First-principles data

compound, space group, theory, result, measured
Cs2InCrCl6, Fm-3m, r2SCAN+U, calculated least direct gap 1.32 eV, -
rock-salt calcium sulfide, Fm-3m, DFT-HSE06, calculated least direct gap 4.32 eV; density 2.59 g/cm³, "smallest direct gap = 5.34 eV (NaCl structure, 2 K, at X), density = 2.59 g/cm³ (oldhamite, calculated from X-ray cell)"
lithium zinc thiophosphate, I-4, DFT-HSE06, calculated least direct gap 4.26 eV, -
TlVHBr2, Amm2, r2SCAN+U+rVV10, calculated least direct gap 2.35 eV, -
Th2ZrO6, Cm, DFT-HSE06, calculated least direct gap 5.44 eV; density 8.98 g/cm³, -
BPS3, R-3, r2SCANh, calculated least direct gap 4.16 eV; density 2.26 g/cm³; energy above competing phases -19 meV/atom, -
dibarium silicide, Pnma, DFT-HSE06, calculated least direct gap 0.28 eV, -
TlHg3SbTe5, R-3m, DFT-HSE06, calculated least direct gap 0.96 eV, -
TlAuI4, C2/c, DFT-HSE06, calculated least direct gap 1.55 eV, -
NaMnTiCl7, R3, DFT-PBE, calculated least direct gap 1.20 eV, -
Mg3UN4, I4/mmm, DFT-HSE06, calculated least direct gap 2.88 eV, -
PbLu2O4, Cmcm, DFT-HSE06, calculated least direct gap 3.57 eV, -